[PBEsol] Ti3Co2Al3 (P-62m): lowest optical phonon at the zone centre (negative if imaginary) = 161.3 cm⁻¹
[PBEsol] Au5Zn (P-62m): lowest optical phonon at the zone centre (negative if imaginary) = 50.21 cm⁻¹
[PET-OMAD-S (machine-learned potential)] CdCu3S3Se (Pmm2): lowest optical phonon at the zone centre (negative if imaginary) = 53.23 cm⁻¹
[PET-MAD-S 1.6 (machine-learned potential)] K2CdZnF6 (Fm-3m): lowest optical phonon at the zone centre (negative if imaginary) = -69.58 cm⁻¹